First-principles data

DFT-PBEsol predicts that a single Ta adatom on Rh(111) has a distance to the nearest Rh atom (at the easiest hop's saddle) of 2.26 Å, a height above the clean surface's outermost atom (at the easiest hop's saddle) of 1.71 Å, a Bader charge (at the easiest hop's saddle) of 1.03 e and a magnitude of its Hirshfeld spin moment (at the easiest hop's saddle) of 0.00 μB.